HSE06 gives Ge₂TeI₂ (space group R3̄m, no. 166) a calculated E_g of 1.64 eV.
Eliashberg theory (on r2SCAN's linear response, with PBEsol's spin-orbit correction) predicts that Sn₃AsTe₂ (space group P3̄m1, no. 164) (spin-orbit: if heavy) has a T_c (isotropic Migdal–Eliashberg) of 4.1 K, an anisotropic Eliashberg T_c (r2SCAN, with any spin-orbit correction) of 4.2 K, a λ of 0.87, a logarithmic moment ω_log of the Eliashberg spectral function at the r2SCAN level, after any spin-orbit correction of 8.2 meV, a r2SCAN electronic specific heat coefficient γ, including any spin-orbit correction of 10.93 mJ/(mol K²) and a defect-free London length λ_L calculated with r2SCAN, including the spin-orbit correction if any of 58 nm.
r2SCAN+rVV10 predicts that AlHf₄S₈ (space group F4̄3m, no. 216) has a median-to-maximum ratio of the plasma frequencies along the three principal axes of 1, a planar-surface α_s of 71 %, a visible light transmission (VLT) at 200 nm film thickness of 21 %, a Q_LSP (−ε′/ε″) at 555 nm of 0.00, a reflectance at 555 nm of 17 % and a ΔR between polarizations at 555 nm of 0 points.
Experiment gives RuO2 (rutile, P42/mnm) a band gap of 0 eV (metallic, no gap). r2SCAN+rVV10 gives ruthenium dioxide (RuO₂) (space group Pbcn, no. 60) a calculated E_g of 0.00 eV.
phonons alone in r2SCAN, at 300 K gives LiYB₄ (space group Cmmm, no. 65) (spin-orbit: if heavy) a ρ_ph(300 K) of 32.24 uOhm cm and an electron mean free path λ at 300 K (r2SCAN, with any SOC correction) of 5.9 nm.
r2SCAN+rVV10 predicts that Rb₃In₃BiSb₂ (space group P4/nmm, no. 129) has a net spin moment of 0.00 μB per atom.
r2SCAN+rVV10 predicts that Rb₂As₃ (space group Fmmm, no. 69) has a density of 3.81 g cm⁻³, a formation energy ΔE_cp relative to the most competing phases of -25 meV atom⁻¹ and an energy of cohesion of 2.70 eV per atom.
Boltzmann equation in r2SCAN gives CuHg₂InTe₄ (space group I4̄2m, no. 121) (temperature: 300) (remark: without scattering by electrons) a directionally averaged lattice thermal conductivity κ_L at 300 K from the r2SCAN phonon BTE of 1.45 W m-1 K-1, a lattice thermal conductivity along the least conductive direction at 300 K (BTE, r2SCAN) of 1.09 W m-1 K-1 and a lattice thermal conductivity anisotropy ratio κ_max/κ_min at 300 K (BTE, r2SCAN) of 1.49.
r2SCAN predicts that ZnGa2ZrN4 (space group Pc) has a density of 5.87 g cm⁻³ and an energy of cohesion of 4.82 eV per atom.
r2SCAN+rVV10, from the optical spectrum gives PrNdTe₂ (space group P4/mmm, no. 123) an ω_p,intra of 5.79 eV.
r2SCAN gives PbMo6O12 (space group R-3) a G-modulus of 58 GPa and a modulus of elasticity of 145 GPa.
r2SCAN gives AgNiCoO4 (space group Pbcm) an E_form of -0.97 eV per atom.
r2SCAN+U predicts that NaNiIO6 (space group P312) has an E_form of -0.84 eV per atom.
Boltzmann equation in PET-MAD, on a structure that the potential relaxed and DFT didn't predicts that Cs₂K₂CuCdSnAs (space group Pmma, no. 51) (temperature: 300) has a direction-averaged lattice thermal conductivity at 300 K from the phonon BTE with a machine-learning interatomic potential of 0.50 W m-1 K-1, a κ_L along the highest-κ_L direction (BTE, MLIP, 300 K) of 0.62 W m-1 K-1, a LTC in the most thermally resistive direction at 300 K from the phonon Boltzmann equation with MLIP force constants of 0.39 W m-1 K-1, a ratio of largest to smallest principal lattice thermal conductivity at 300 K from the phonon Boltzmann equation with a machine-learnt potential of 1.60, a MLIP-BTE average κ_lat at 300 K with no isotope scattering of 0.50 W m-1 K-1 and a MLIP-BTE average phonon linewidth normalized by frequency at 300 K of 5.71 %.
DFT (r2SCAN) gives calcium manganite (CaMnO₃) (space group Pnma, no. 62) (start: r²SCAN) an E_g (r2SCAN starting point of G0W0) of 1.35 eV.
r2SCAN predicts that Ca12Se3F20 (space group C2/m) has a bulk modulus B_0 of 79 GPa.